Computed values

With DFT-LDA, we obtain for the (10-10) surface of PtAg5 (space group P-62m) (8.5 Å film) a calculated band gap of 0.00 eV.
Calculations on the (1 1 0) surface plane of tetragonal V5Sb4 (space group I4/m) (6.9 Å thin film) with r²SCAN yield a work function of 4.46 eV.
Calculations on the (10-10) surface plane of rhombohedral Ti3Rh4Au (space group R-3m) (3.8 Å thin film) with HISS yield a density of states within about 0.2 eV of the Fermi level of 0.512 states/eV per atom.
Calculations on rhombohedral NaAg3ZrSeS3 (space group R3m) with GGA-PBEsol yield a volume of 24.8 Å³/atom.
Calculations on a neutral vacant O site (site 7 of 8) in monoclinic TiGeO4 (space group Cm) (36-atom supercell, referenced to the pure elements) with r²SCAN+rVV10 yield a formation energy of 4.31 eV.
With r²SCAN, we obtain for a (11-20) thin film of SrCaRhGa (approximately 11 Å thick, indexed in the unit cell of the ordered structure) a work function of 3.03 eV.
With PBEsol+DMFT, we obtain for PtNi4Cu4 (space group I4/mmm) a largest lasting moment of a d shell in the paramagnet of 0.272 μB, a largest instantaneous moment of a d shell of 1.011 μB and a mass enhancement of the quasiparticles of 1.891.
Calculations on neutral Sc on the Zr site (site 2 of 4) in orthorhombic ScHfZr6 (space group Amm2) (32-atom supercell, referenced to the pure elements) with r²SCAN yield a formation energy of -0.07 eV.